First-principles data

Within PBEsol on r²SCAN+rVV10 geometries, LaYbO3 (perovskite) (stress-free, space group Pnma, pseudocubic axes a ≤ b ≤ c) (remark: not checked against measurements) is found to have an average BEC of La along a of 4.30 e, a site-averaged b-axis Born effective charge of lanthanum of 4.30 e, an average Born effective charge of La along the c axis of 3.78 e, an average BEC of Yb along a of 3.88 e, a site-averaged b-axis Born effective charge of ytterbium of 3.88 e and an average Born effective charge of Yb along the c axis of 3.82 e. Within PBEsol on r²SCAN+rVV10 geometries, LaInO3 (perovskite) (stress-free, space group Pnma, pseudocubic axes a ≤ b ≤ c) (remark: not checked against measurements) is found to have an average BEC of La along a of 3.88 e, a site-averaged b-axis Born effective charge of lanthanum of 4.32 e, an average Born effective charge of La along the c axis of 4.32 e, an average BEC of In along a of 3.37 e, a site-averaged b-axis Born effective charge of indium of 3.37 e and an average Born effective charge of In along the c axis of 3.37 e. perovskite SrTiO3 with 1 La and 1 Li both substituting for Sr per 8 formula units (lowest arrangement found, stress-free, space group Amm2, pseudocubic axes a ≤ b ≤ c) was studied in PBEsol on r²SCAN+rVV10 geometries (remark: not checked against measurements), where its average BEC of La along a equals 3.91 e, its site-averaged b-axis Born effective charge of lanthanum equals 4.26 e, its average Born effective charge of La along the c axis equals 4.26 e, its average BEC of Ti along a equals 6.87 e, its site-averaged b-axis Born effective charge of titanium equals 6.50 e and its average Born effective charge of Ti along the c axis equals 6.50 e. perovskite LaLuO3 ((001) film at -1% biaxial strain, space group P21/m, pseudocubic axes a ≤ b) was studied in PBEsol on r²SCAN+rVV10 geometries (remark: not checked against measurements), where its average BEC of La along a equals 4.29 e, its site-averaged b-axis Born effective charge of lanthanum equals 3.82 e, its average Born effective charge of La along the c axis equals 4.31 e, its average BEC of Lu along a equals 3.87 e, its site-averaged b-axis Born effective charge of lutetium equals 3.80 e and its average Born effective charge of Lu along the c axis equals 3.83 e.